Simulation summary

[DD-PBE0 on HSE06 geometries] bixbyite In₂O₃ (Ia3̄), In vacancy (V_In), charge 0, spin 1/2, on the In site with 6 O at a mean 2.19 Å, about C2 symmetry: net spin on all the In atoms = 0.00 electrons, net spin on all the O atoms = 1.00 electrons